Simulation summary

Within r2SCAN ΔSCF on r2SCAN+rVV10 geometries, an N atom (bonded to H, C and N) of intact adsorbed 1,2,4-triazole on amorphous SiO2 with 4.1 F per nm² (coverage 0.69 per nm²) (remark: not checked against measurements; one small patch, and a learned potential made the glass; the surface is metastable, as it has a lower form) is found to have a core-level N 1s binding-energy shift (relative to N bonded to H, C and N in gaseous triazole) of 0.87 eV, an initial-state part of the N 1s shift (relative to N bonded to H, C and N in gaseous triazole) of 1.64 eV and a final-state (screening) part of the N 1s shift (relative to N bonded to H, C and N in gaseous triazole) of -0.77 eV.

Within r2SCAN ΔSCF on r2SCAN+rVV10 geometries, an N atom (bonded to O and Co) of intact adsorbed Co(CO)3(NO) on hydroxyl-covered monoclinic HfO₂(1̄11) with OH densities of 2.3 nm⁻² (terminal) and 2.3 nm⁻² (bridging) (coverage 0.76 per nm²) (remark: not checked against measurements; a bond of the surface opens) is found to have a BE(N 1s) − BE(N 1s of N bonded to O and Co in gaseous Co(CO)₃(NO)) of -2.91 eV, a ΔEB^IS(N 1s) with respect to N bound to O and Co in gaseous Co(CO)₃(NO) of -1.30 eV and a final-state effect on the N 1s CLS relative to gaseous Co(CO)₃(NO) (N bonded to O and Co) of -1.61 eV.

An N atom (in C9H17N2Zr; bonded to 2 C and Zr; accepting an H bond from N; one of 2 alike) of the adsorbed product of the step N-H* + ZrCp(NMe2)3 → N-Zr(C5H5)(NMe2)2* + HNMe2 on AlN(10-10), with one NH2 on each top Al and one H on each top N (coverage 1.08 per nm²) was studied in HSE06 ΔSCF on r2SCAN+rVV10 geometries (remark: not checked against measurements; the product may have lower forms), where its N 1s core-level shift (CLS) vs. gas-phase CpZr(NMe2)3 N bonded to 2 C and Zr, mean of 3 alike atoms equals -1.51 eV.

An N atom (in a molecule with no bond to the surface; bonded to 2 C and Si; one of 2 alike) of intact adsorbed SiMe2(NMe2)2 on amorphous Si3N4 with 4.3 NH2 and 4.3 NH per nm² (coverage 0.86 per nm²) was studied in PBEsol ΔSCF on r2SCAN+rVV10 geometries (remark: not checked against measurements; one small patch, and a learned potential made the glass; the surface is metastable, as it has a lower form), where its N 1s photoemission peak shift on the binding-energy scale, taking N coordinated to 2 C and one Si in vapor-phase SiMe2(NMe2)2 as zero equals -0.66 eV.